crystal, system, theory, remark, mean O 1s − In 3d core-level binding energy difference minus that of crystalline In₂O₃ [eV], shift in the mean binding-energy separation (O 1s minus Ga 2p) with respect to crystalline β-Ga₂O₃ [eV], mean O 1s − Zn 2p core-level binding energy difference minus that of crystalline ZnO [eV]
"InGaZnO₄ (amorphous, low density, 5.53 g/cm³)", "no defects, quench #3", r2SCAN ΔSCF, such values missed their lab check; a learned potential made the glass, 0.20, -0.21, -0.38